Calculated properties

| compound | space group | system | method | result |
|---|---|---|---|---|
| ordered ScFe2Si0.5Ge0.5C | Amm2 | - | rSCAN | density of states within about 0.4 eV of the Fermi energy 0.815 states/eV per atom |
| ScHfN | P3m1 | neutral V_Hf defect, 27-atom cell | optB88-vdW | density of states within about 0.4 eV of the Fermi energy 0.741 states/eV per atom |
| TiV5W2 | I4/mmm | Hf substituting for Ti, 1 in 4 | HISS | density of states within about 0.4 eV of the Fermi energy 0.850 states/eV per atom |
| La6AuGa | C2/m | - | AM05 | density of states within about 0.4 eV of the Fermi energy 1.107 states/eV per atom |
| SrPd2SiAs | I4mm | - | r²SCAN+D3(BJ) | density of states within about 0.4 eV of the Fermi energy 0.453 states/eV per atom |
| ZrNb2N3 | P-6m2 | O substituting for N (site 1 of 3), 1 in 24 | PBEsol | density of states within about 0.4 eV of the Fermi energy 0.301 states/eV per atom |
| Co4PdPt4Ni4 | I4/m | - | optPBE-vdW | density of states within about 0.4 eV of the Fermi energy 1.198 states/eV per atom; spin polarization around the Fermi energy -55.37 %; maximum spin magnetic moment on a single atom 1.790 Bohr magnetons |
| Zr4NiGa | I422 | neutral V_Ni defect, 24-atom cell | r²SCAN+rVV10 | density of states within about 0.4 eV of the Fermi energy 1.030 states/eV per atom |
| B20 NiSi | - | In_Ni defect, 1 in 16 | mBEEF | density of states within about 0.4 eV of the Fermi energy 0.334 states/eV per atom |
| antiperovskite La3AlN | Pm-3m | Ga_Al defect, 1 in 8 | PBEsol | density of states within about 0.4 eV of the Fermi energy 0.596 states/eV per atom |
| ordered Hf0.5Ti0.5IrCoZn | P-4m2 | - | HSE06 | density of states within about 0.4 eV of the Fermi energy 0.133 states/eV per atom |
| Pt5SnSb | P4/mmm | neutral V_Pt defect (10-fold site), 28-atom cell | BEEF-vdW | density of states within about 0.4 eV of the Fermi energy 0.390 states/eV per atom |